Computed values

HSE06 predicts that HfNb4 (R-3m, No. 166) has a V/N of 18.7 A^3/atom.

GAM gives CsSrCO3F (P-6m2, No. 187) ((11-20) biaxial strain, ε = +0.75%) an average ε_∞ of 2.491 and a long-wavelength index of refraction (isotropic average) of 1.578.